DFT results

formula; system; functional; remark; apparent activation barrier, referenced to the gas-phase reactant [eV]
formation of CH3CHOH* and H* from CH3CH2OH* on the Ir(111) slab with EtCp preadsorbed at a surface density of 1.9 nm⁻²; A = 1.61 nm²; rev-vdW-DF2; "this method missed its lab check on clean surfaces' barriers; any barrier to entering the layer is left out"; 0.00
bond cleavage in H2O* to yield OH* and H* on Rh(211) with an acetylacetonate adlayer of 1.7 ligands nm⁻²; 1.78 nm² cell, acac: acetylacetonate; optB88-vdW//rev-vdW-DF2; "the same calculation in rev-vdW-DF2 missed its lab check on clean surfaces' barriers; any barrier to entering the layer is left out"; 0.01
the reaction Si2H6* → SiH3SiH2* + H* on Si-terminated tetragonal MoSi2(112) precovered with 4.0 PF3 per nm²; 1.24 nm² cell; r2SCAN+rVV10//rev-vdW-DF2; "the same calculation in rev-vdW-DF2 missed its lab check on clean surfaces' barriers; the layer has a lower arrangement that the search missed; the surface itself rearranges; counts from the reactant's rearranged layer; the top may be too high, as its layer is in a higher form than the reactant's; the search may have missed a lower arrangement of the layer"; -0.08
reaction Ru(C2H5)Cp(CO)2* → Ru(cyclo[CCHCHCHCH])(C2H5)(CO)2* + H* on Ru(10-15) precovered with 8.9 CO per nm²; A = 1.69 nm²; optB88-vdW//rev-vdW-DF2; "the same calculation in rev-vdW-DF2 missed its lab check on clean surfaces' barriers; the barrier may be far too high, as the path may not begin at the reactant's lowest pose; any barrier to entering the layer is left out"; -0.94
the reaction Ti(CH3)Cl3* → TiCl3* + CH3* on Al-terminated γ-TiAl(110) precovered with 6.6 C2H5 per nm²; 1.37 nm² cell; r2SCAN+rVV10//rev-vdW-DF2; "the same calculation in rev-vdW-DF2 missed its lab check on clean surfaces' barriers; the barrier may be far too high, as the path may not begin at the reactant's lowest pose; the surface itself rearranges; the energy of spin polarization is rev-vdW-DF2's; the layer rearranges into a higher form than its reference, and a lower one may exist; may include a further rebuilding of the surface; the slab's lower magnetic state isn't used"; 2.43
the reaction Al(C2H5)3* → Al(C2H5)2* + C2H5* on Al-terminated Al3Ti(110) precovered with 5.0 C2H5 per nm²; 1.4 nm² cell; optB88-vdW//rev-vdW-DF2; "the same calculation in rev-vdW-DF2 missed its lab check on clean surfaces' barriers; the layer rearranges into a higher form than its reference, and a lower one may exist; further bonds break past the saddle"; 0.70
reaction Ti(CH3)Cl3* → TiCl3* + CH3* on Si-terminated C54-TiSi2(111) precovered with 5.9 I per nm²; A = 1.36 nm²; optB88-vdW//rev-vdW-DF2; "the same calculation in rev-vdW-DF2 missed its lab check on clean surfaces' barriers; the layer has a lower arrangement that the search missed; any barrier to entering the layer is left out; only an estimate, as no saddle converged"; -0.12
the reaction SiH3CH3* → CH3* + SiH3* on Si-terminated TaSi2(10-12) precovered with 15.7 F per nm²; 1.53 nm² cell; RPBE//rev-vdW-DF2; "the layer has a lower arrangement that the search missed; the barrier may be too high, as the path starts above the reactants' lowest state; the surface itself rearranges; counts from the reactant's rearranged layer; the top may be too high, as its layer is in a higher form than the reactant's; the search may have missed a lower arrangement of the layer; may include a further rebuilding of the surface"; 2.59
the reaction Ni(iPr-amd)2* → Ni(CH3CH(CH3)NC(CH3)NC(CH3)CH3)(iPr-amd)* + H* on Al/Ni-terminated NiAl(110) precovered with 0.6 iPr-amd per nm²; 1.64 nm² cell, iPr-amd: N,N'-diisopropylacetamidinate; rev-vdW-DF2; "this method missed its lab check on clean surfaces' barriers; any barrier to entering the layer is left out"; -0.29
reaction Co(tmeda)Cl2* → Co(CH3N(CH2)CH2CH2N(CH3)CH3)Cl2* + H* on Si-terminated CoSi2(111) precovered with 6.1 I per nm²; 1.49 nm² cell, tmeda: tetramethylethylenediamine; rev-vdW-DF2; "this method missed its lab check on clean surfaces' barriers; the layer rearranges into a higher form than its reference, and a lower one may exist; the search may have missed a lower arrangement of the layer; the barrier may be too low, as DFT didn't follow the whole path"; 0.54
HI* dissociation into H* and I* on Cl-precovered, Si-terminated tetragonal WSi2(112) (4.8 Cl/nm²); A = 1.24 nm²; r2SCAN+rVV10//rev-vdW-DF2; "the same calculation in rev-vdW-DF2 missed its lab check on clean surfaces' barriers; any barrier to entering the layer is left out"; 0.19
reaction ScCp3* → ScCp2* + (Cp)* on Al/Sc-terminated Al3Sc(111) precovered with 6.9 CH3 per nm²; A = 2.03 nm²; RPBE//rev-vdW-DF2; "the surface itself rearranges; the layer rearranges into a higher form than its reference, and a lower one may exist; any barrier to entering the layer is left out; only an estimate, as no saddle converged"; 1.78
the reaction Si3H8* → SiH3SiH2SiH2* + H* on Si-terminated Mo3Si(110) precovered with 17.0 O per nm²; 1.35 nm² cell; optB88-vdW//rev-vdW-DF2; "the same calculation in rev-vdW-DF2 missed its lab check on clean surfaces' barriers; the layer has a lower arrangement that the search missed; the surface itself rearranges; counts from the reactant's rearranged layer; the top may be too high, as its layer is in a higher form than the reactant's; the search may have missed a lower arrangement of the layer; may include a further rebuilding of the surface; a lower path, on which other bonds change too, may exist"; 0.42
the reaction MoCl4* → MoCl3* + Cl* on Si-terminated Mo5Si3(110); -; RPBE//rev-vdW-DF2; "the path may not begin at the reactant's pose; it probably has a faster way to split"; -1.76
surface reaction HCOOH_ads → HCOO_ads + H_ads on Mo(321) with 3.0 × 10¹⁴ cm⁻² of preadsorbed (CH3)3CN; A = 1.67 nm²; RPBE//rev-vdW-DF2; "the layer has a lower arrangement that the search missed; counts from the reactant's rearranged layer; the search may have missed a lower arrangement of the layer; any barrier to entering the layer is left out"; 0.84
the reaction Cu(hfac)(cod)* → Cu(cod)* + hfac* on Al-terminated θ-CuAl2(001) precovered with 21.9 Cu per nm²; 1.83 nm² cell, cod: 1,5-cyclooctadiene, hfac: hexafluoroacetylacetonate; RPBE//rev-vdW-DF2; "the saddle has no imaginary mode on a rigid slab; the surface itself rearranges; counts from the reactant's rearranged layer; the layer is metastable; an earlier saddle may be higher"; 0.46
the reaction Co(CO)4* → Co(CO)3* + CO* on Co/Si-terminated CoSi(100) precovered with 12.8 H per nm²; 1.17 nm² cell; optB88-vdW//rev-vdW-DF2; "the same calculation in rev-vdW-DF2 missed its lab check on clean surfaces' barriers; further bonds break past the saddle"; -1.03
reaction AlH3(N(CH3)3)* → AlH3* + N(CH3)3* on Al-terminated RuAl(100) precovered with 2.5 Me-amd per nm²; 1.61 nm² cell, Me-amd: N,N'-dimethylacetamidinate; r2SCAN+rVV10//rev-vdW-DF2; "the same calculation in rev-vdW-DF2 missed its lab check on clean surfaces' barriers; any barrier to entering the layer is left out; only an estimate, as no saddle converged"; -1.13
reaction Si2Cl6* → SiCl2SiCl3* + Cl* on Ni-terminated δ-Ni2Si(100) (axes b < a < c) precovered with 3.8 Cl per nm²; A = 1.05 nm²; r2SCAN+rVV10//rev-vdW-DF2; "the same calculation in rev-vdW-DF2 missed its lab check on clean surfaces' barriers; the layer rearranges into a higher form than its reference, and a lower one may exist; any barrier to entering the layer is left out; DFT didn't follow the whole path"; -0.94
decomposition Al(CH3CH(CH2)CH3)2(EtCp)(a) → Al(CH3CH(CH2)CH3)2(a) + EtCp(a) on the (10-11) facet of Ni2Al3, Al-terminated; -; rev-vdW-DF2; this method missed its lab check; -2.01
reaction SiH2Cl2* → SiH2Cl* + Cl* on Ni/Si-terminated NiSi(111) precovered with 1.9 (EtCp) per nm²; A = 1.54 nm²; r2SCAN+rVV10//rev-vdW-DF2; "the same calculation in rev-vdW-DF2 missed its lab check on clean surfaces' barriers; any barrier to entering the layer is left out; only an estimate, as no saddle converged; the top lies below the separated reactants or products"; -0.52
Pt(111): Zn(C2H5)(acac)* -> Zn(C2H5)* + acac*; acac: acetylacetonate; RPBE//rev-vdW-DF2; -; 0.14
dissociation of adsorbed NbF5 into adsorbed NbF4 and F on the H-covered, Si-terminated NbSi2(10-12) surface (9.8 H nm⁻²); A = 1.53 nm²; rev-vdW-DF2; "this method missed its lab check on clean surfaces' barriers; the layer rearranges into a higher form than its reference, and a lower one may exist"; -0.11